DFT results

## Sn3GeTe4 [R3m], neutral O interstitial, 32-atom cell
PBEsol results
greatest distance moved by any host atom: 0.456 Å

## LaYO3 [P21/m], (010) surface, 7.5 Å film
PBE0@PBE results
ionization potential (IP): 5.82 eV

## RuNbO4 [#22]
r2SCAN results
maximum local spin moment: 0.611 μ_B

## NiMoP2 [#194], Mn incorporated on the Mo sublattice, 1-in-8 replacement
r2SCAN results
remark: doubtful
M_tot per cell: 2.056 μ_B

## Mg2ZnO3 [#12], (010) slab, 9.1 Å thick layer
rigid-ion Morse (force field) results
surface formation energy: 1.99 J/m^2

## NbTi3Si4 [#47], neutral Ti-on-Si antisite (site 1 of 2), vs. pure elements, 32 atoms/cell
PBEsol results
remark: doubtful: it includes the strain energy of another functional's geometry
E_form: 0.52 eV

## LuTaO4 [#12]
r2SCAN results
lattice constant a: 13.34 Å
cell length b: 3.957 Å
unit cell dimension c: 7.052 Å
theoretical density: 7.826 g/cm³
mean nearest-neighbour distance: 1.964 Å
angle β between the conventional lattice vectors a and c: 106.8 degrees
observed: LuTaO4 (phase not stated): density = 9.75 g/cm³

## alpha-HgI2
GLLB-SC results
effective mass of electrons: 0.21 m_0
observed: HgI2 (phase not stated): electron mass = 0.39 m_e (along c, polaron mass, at 5 K or lower, cyclotron resonance)